Within HSE06+D3, cadmium telluride (CdTe) [Pnnm] is found to have a calculated direct band gap of 1.63 eV, a calculated electronic band gap E<sub>g</sub> with SOC included of 1.41 eV, a density of 6.17 g/cm^3 and an E<sub>compound</sub> − E<sub>competing</sub> phases of 40 meV atom⁻¹. As measured, CdTe (F-43m) has a density of 5.85 g/cm³ (300 K). As measured, CdTe (cubic, F-43m) has a band gap of 1.45 eV. Cd<sub>2</sub>HgTe<sub>3</sub> [Imm2] was studied in HSEsol, where its formation energy per atom equals -0.45 eV per atom.